DFT results

DFT-r2SCAN run on orthorhombic Fe4Sr2GeP3 [Amm2] finished: ΔHf = -0.56 eV/atom
DFT-PBEsol run on tetragonal BaAgZn6 intermetallic [P4/mmm] (remark: doubtful) finished: cell volume per atom = 19.9 Å³ per atom